First-principles data

Calculations on the reaction CH3O* → HCHO* + H* on Al/Cu-terminated η2-CuAl(001) (axes b < c < a) with RPBE//rev-vdW-DF2 (remark: not checked against measurements) yield a reaction energy (each species adsorbed separately) of 0.41 eV. Calculations on Al–N(CH3)2 bond scission in Al(N(CH3)2)2* giving Al(N(CH3)2)* + N(CH3)2* on Al-terminated NiAl(100) with r2SCAN+rVV10//rev-vdW-DF2 (remark: this method puts whole depositions too far uphill) yield a reaction energy (each species adsorbed separately) of -0.14 eV. Calculations on the reaction HfCp2Cl2* + SiI3* → HfCp2Cl* + SiClI3* on Si-terminated HfSi(210) (axes b < c < a) with r2SCAN+rVV10//rev-vdW-DF2 (remark: this method puts whole depositions too far uphill; an adsorbate has partly split; a pose with a barely broken bond is lower) yield a reaction energy (each species adsorbed separately) of 0.88 eV. With r2SCAN on r2SCAN+rVV10 geometries, we obtain for the reaction Si-O + HCl → Si-Cl + H-O of one molecule with one Si-O bond in densified a-SiO2 (attack at the Si of one SiO4 unit, 1.62 Å bond taken as typical, leaving O shared by 2 Si with a bridging angle of 137°) (remark: the same calculation in r2SCAN+rVV10 missed its lab check on reaction energies; the glass is a bond-switching model) a reaction energy (from the free gas and the empty glass, negative if favourable) of 2.25 eV.